Mn₃SnN (manganese tin nitride) (Pm-3m), S atom occupying a N lattice site, 1/7 substitution by AM05 => density of states N(E) averaged over approximately EF ± 0.4 eV 1.005 states/eV per atom, near-EF spin polarization -17.30 %, net spin magnetic moment per cell 17.71 μ_B, maximum site-projected spin moment 0.945 μ_B